Computed values

We ran GGA-PBE on an ultrathin sheet of ordered Cd₀.₅Zn₀.₅Cl₂ in P2/m (layer count 2) and found that its ionization energy is 7.85 eV.
When the (112̄0) surface plane of Ti₃AlN₄ in P3m1 (8.0-Å-thick slab) is calculated with GGA-PBE (remark: doubtful: it includes the strain energy of another functional's geometry), the surface energy is 1.51 J/m2.
We ran GGA-PBEsol on the (112̄0) surface plane of KBiS₂ (potassium bismuth disulfide) in R3̄m (6.1-Å-thick slab) and found that its electron affinity is 3.43 eV.
When La₄N₃HF₂ in Pm is calculated with PET-MAD-S 1.6 (machine-learned potential), the formation energy is -2.25 eV/atom.
We ran GGA-PBEsol on a neutral Se vacancy in a sheet of Al2SeS (36-atom cell) (remark: doubtful) and found that its electron affinity is 4.37 eV.
When Ta substituting for W (site 3 of 3) in W2S3Se in P-6m2 (25% Ta) is calculated with PBE+D3(BJ) (remark: doubtful), the net spin moment of the cell is 0.138 μB and the largest spin moment on one atom is 0.063 μB.
We ran GGA-PBE on the (110) surface of B2 WMo in Pm-3m (13.5 Å film) and found that its density of states within about 0.2 eV of the Fermi level is 0.691 states/eV per atom.
When Hf₂MoSiC₄ in P3m1 is calculated with GGA-PBEsol, the lattice constant a is 3.322 Å and the lattice constant c is 11.25 Å.